According to HSE06 hybrid DFT, interstitial carbon near the 4H-SiC(1-100)/SiO2 interface (5.7 Å into the amorphous SiO2 from interface 1, bonded to 1 O + 1 Si at charge +2, bonded to 1 O + 2 Si at charge -2) (remark: one site in one model; a metastable level; includes a wider rearrangement of the stack; this method missed its lab check) has a transition level above valence band of 4H-SiC (+2/+1) of 0.45 eV, a transition level below conduction band of 4H-SiC (+2/+1) of 2.69 eV, a transition level above valence band of amorphous SiO2 (+2/+1) of 2.75 eV, a transition level below conduction band of amorphous SiO2 (+2/+1) of 4.73 eV, a transition level above valence band of 4H-SiC (+1/0) of 0.39 eV and a transition level below conduction band of 4H-SiC (+1/0) of 2.75 eV.